Computed values

[r2SCAN+rVV10] rhombohedral Rb₃Na₂CuSb₂ (R3̄m, No. 166), (101̄1) face: ionization potential (semilocal DFT) = 1.77 eV, EA (semi-local DFT) = 0.45 eV
[r²SCAN] Hf3Co8Ni4 (Fm-3m): formation energy = -0.16 eV atom⁻¹